a shorted capacitor of tetragonal (P4mm) PbTiO3 (001) between Pt(001) electrodes, 17 cation planes thick, ending in PbO, fcc Pt strained to fit the film, abrupt single-domain model, with Sr in place of all the outermost cations at its top interface, polarized toward the top interface; LDA on r2SCAN+rVV10 geometries (remark: the same calculation in HSE06 missed its lab check; carriers spilled into the film in r2SCAN+rVV10, so barriers and fields reflect a pinned band edge, not the interface); n-type SBH (polarization away from the interface) 0.91 eV; n-type Schottky barrier with polarisation pointing towards the interface -0.32 eV; hole Schottky barrier height with polarization pointing away from the interface 0.67 eV; hole injection barrier at the electrode to which the polarization points 1.90 eV